DFT results

RuNi3Sr2Ge4 in No. 21
functional: r2SCAN
remark: doubtful: the cell and its end members may not have kept one structure
mixing enthalpy with respect to I4/mmm SrRu2Ge2 and I4/mmm SrNi2Ge2: -6.576 meV atom⁻¹